First-principles data

When Cu diffusion along the Σ9 (221)[1-10] symmetric tilt grain boundary in fcc Au is calculated with RPBE (remark: the same calculation in r2SCAN missed its lab check; may depend on the cell's width), the Cu interstitial(cy) migration barrier along [11-4] is 0.77 eV.